[CHGNet 0.3.0 (machine-learned potential)] elemental silicon-I: Vickers hardness (empirical estimate) = 6.334 GPa, longitudinal speed of sound in a polycrystal = 7.411 km/s, transverse speed of sound in a polycrystal = 4.279 km/s, elastic Debye temperature = 518.0 K [experimental value: Knoop hardness 1150 kgf/mm² (cubic, 298 K), longitudinal speed of sound 8430 m/s, transverse speed of sound 5.3 km/s (cubic), Debye temperature 645 K (diamond, 300 K)]
[GGA-PBE] α-germanium: Vickers hardness (empirical estimate) = 6.594 GPa, longitudinal speed of sound in a polycrystal = 4.816 km/s, transverse speed of sound in a polycrystal = 2.942 km/s, elastic Debye temperature = 335.8 K [experimental value: Knoop hardness 780 kgf/mm² (diamond, 300 K), longitudinal speed of sound 5400 m/s, or 5.4 km/s (low frequency), transverse speed of sound 3.1 km/s (293 K), Debye temperature 378 K (diamond, 0 K)]
[PBE+D3(BJ)] zincblende gallium(III) antimonide: Vickers hardness (empirical estimate) = 4.616 GPa, longitudinal speed of sound in a polycrystal = 4.083 km/s, transverse speed of sound in a polycrystal = 2.351 km/s, elastic Debye temperature = 253.7 K [experimental value: Knoop hardness 4.48 GPa (sphalerite, varies by 0.27 GPa with indenter orientation), longitudinal speed of sound 4.3 km/s, transverse speed of sound 2.52 km/s, Debye temperature 269 K (zincblende, calorimetric, low-temperature limit)]
[GGA-PBE] zincblende indium monoantimonide (#216) (remark: doubtful): Vickers hardness (empirical estimate) = 2.791 GPa, longitudinal speed of sound in a polycrystal = 3.380 km/s, transverse speed of sound in a polycrystal = 1.856 km/s, elastic Debye temperature = 185.5 K [experimental value: Knoop hardness 223 kgf/mm² (zincblende, 300 K), longitudinal speed of sound 3.59 km/s (293 K), transverse speed of sound 1.91 km/s (293 K), Debye temperature 202 K]
[PET-OMat-S (machine-learned potential)] zincblende gallium monoarsenide: Vickers hardness (empirical estimate) = 5.762 GPa, longitudinal speed of sound in a polycrystal = 4.670 km/s, transverse speed of sound in a polycrystal = 2.752 km/s, elastic Debye temperature = 315.5 K [experimental value: Knoop hardness 750 kgf/mm² (300 K), longitudinal speed of sound 5.24 km/s, transverse speed of sound 3.35 km/s (300 K), Debye temperature 344 K (cubic)]